First-principles data

With r2SCAN+rVV10, we obtain for ZrCl in R-3m a states at the Fermi level of 0.23 per eV per atom.
With r2SCAN, we obtain for Ir1 K1 Li6 O6 in R-3m a field gradient Vzz (K) of -2.50 ×10²¹ V/m², a field gradient's asymmetry (K) of 0.32, a quadrupole coupling size (K) of 3.64 MHz, a highest NQR line (K) of 1.85 MHz, a field gradient Vzz (Li) of 0.19 ×10²¹ V/m² and a field gradient's asymmetry (Li) of 0.34.